Task: estimate the r²SCAN result for In at the Cu(111)/Ti(0001) coincidence interface (one solute atom per 0.66 nm², matched at 4:3 surface cells, rotated by 30°, Ti strained by -0.6% and -0.6%) (remark: this method missed its lab check; an idealized interface, with no sites tried inside the Ti; the conductor would break within itself first).
Answer: Rice-Wang change in the work of separation per solute atom (negative if embrittling) (solute on the Ti fracture surface) -0.87 eV and change in the work of separation per area (solute on the Ti fracture surface) -0.21 J/m²

Task: estimate the r²SCAN+rVV10 result for Cu at the coincidence interface of Mo(110) with two sheets of graphene (one solute atom per 1.12 nm², matched at 16:22 surface cells, rotated by 6.2°, graphene strained by -0.1% and -2.6%) (remark: the same calculation in r2SCAN missed its lab check; an idealized interface, with no sites tried inside the graphene).
Answer: Rice-Wang change in the work of separation per solute atom (negative if embrittling) (solute on the graphene fracture surface) 3.33 eV and change in the work of separation per area (solute on the graphene fracture surface) 0.48 J/m²

Task: estimate the r²SCAN result for Zr segregant at the N-terminated Mo(110)/TiN(111) coincidence interface (one solute atom per 0.98 nm², matched at 14:13 surface cells, rotated by 0.8°, TiN strained by 0.2% and -2.7%) (remark: this method missed its lab check; an idealized interface, with no sites tried inside the TiN; the fracture surfaces are metastable).
Answer: Rice-Wang change in the work of separation per solute atom (negative if embrittling) (solute on the TiN fracture surface) -2.74 eV and change in the work of separation per area (solute on the TiN fracture surface) -0.45 J/m²

Task: estimate the RPBE result for S substituting for Mo at the coincidence interface of tetragonal MoSi2(110) with TiN(001) (one solute atom per 1.06 nm², matched at 6:12 surface cells, rotated by 1.7°, TiN strained by 2.7% and -3.8%) (remark: the same calculation in r2SCAN missed its lab check; an idealized interface, with no sites tried inside the TiN).
Answer: Rice-Wang change in the work of separation per solute atom (negative if embrittling) (solute on the MoSi2 fracture surface) -1.85 eV